Calculated properties

* rutile SnO2 (110), bare to start, with adsorbed H at 14.0 per nm², A = 1.29 nm² per surface cell: r²SCAN+rVV10 (remark: a rebuilt layer, which a real surface needn't reach; electrons probably enter the slab's conduction band, so it's sensitive to the cell and method; sensitive to the slab's thickness) number of broken back bonds in the cell 23
* initially bare NiSi(010), in the setting Pnma, whose b is the shortest axis, after adsorbing 10.6 N per nm², 1.13 nm² cell: r²SCAN+rVV10 (remark: a rebuilt layer, which a real surface needn't reach; the starting surface has a lower form) number of broken back bonds in the cell 45
* rearranged clean β-Si3N4(0001) + 1.3 adsorbed HF per nm², A = 1.50 nm² per surface cell: r²SCAN+rVV10 number of broken back bonds in the cell 0
* rearranged form of fluorinated hexagonal La2O3(0001), with F, after adsorbing 0.8 HF per nm², A = 1.20 nm² per surface cell: r²SCAN+rVV10 (remark: a rebuilt layer, which a real surface needn't reach) number of broken back bonds in the cell 2
* initially bare 4H-SiC(11-20), after adsorbing 3.7 Br per nm², 1.07 nm² cell: r²SCAN+rVV10 number of broken back bonds in the cell 0
* initially bare Rh(111), after adsorbing 1.3 I per nm², 0.75 nm² cell: r²SCAN+rVV10 (remark: its electronic state is in doubt; r2SCAN+rVV10's magnetism here may be an artefact) number of broken back bonds in the cell 0
* AlN(0001), with OH on three in four of the top Al atoms and H2O on the rest, after adsorbing 6.0 HF per nm², 1.00 nm² cell: r²SCAN+rVV10 (remark: a rebuilt layer, which a real surface needn't reach; the polar slab has an unscreened field; the starting surface has a lower form) number of broken back bonds in the cell 6
* GaN(10-10) carrying 1.0 × 10¹⁴ HCl cm⁻² on a termination of one OH per top Ga and one H per top N, A = 0.99 nm² per surface cell: r²SCAN+rVV10 (remark: a rebuilt layer, which a real surface needn't reach) number of broken back bonds in the cell 6
* Ge(111), with one H on each top Ge atom, after replacing 7.2 H per nm² by F, 1.25 nm² cell: r²SCAN+rVV10 number of broken back bonds in the cell 0
* initially bare InP(110), after adsorbing 2.7 Cl per nm², 1.47 nm² cell: r²SCAN+rVV10 (remark: a rebuilt layer, which a real surface needn't reach) number of broken back bonds in the cell 4
* restructured C54 TiSi2(001) with 7.7 N nm⁻² adsorbed on the initially bare surface, A = 1.57 nm² per surface cell: r²SCAN+rVV10 (remark: a rebuilt layer, which a real surface needn't reach) number of broken back bonds in the cell 21
* a-Si2N2O surface with 1.7 NH2, 3.4 OH and 3.4 NH per nm², after 6.8 HF per nm² have adsorbed, A = 1.18 nm² per surface cell: r²SCAN+rVV10 (remark: a rebuilt layer, which a real surface needn't reach; one patch of a glass that a learned potential made; the starting surface has a lower form) number of broken back bonds in the cell 12
* clean Ag(100) surface after uptake of 9.0 O atoms/nm², A = 1.33 nm² per surface cell: r²SCAN+rVV10 (remark: a rebuilt layer, which a real surface needn't reach) number of broken back bonds in the cell 44